(010) nickel diantimonide surface (Pnnm), Sb termination above Ni / r²SCAN / change in distance of the outermost Sb atoms from the slab midplane on relaxation: -0.01 Å
(101) niobium(IV) oxide surface (I4_1/amd), O termination above NbO / r²SCAN / half the trace of the surface stress tensor (tensile positive): -1.1 N/m